Simulation summary

When the Nb-Co-Al compound Nb2CoAl8 [P4/mmm] is calculated with OFR2, the atomic volume is 15 Å³/atom.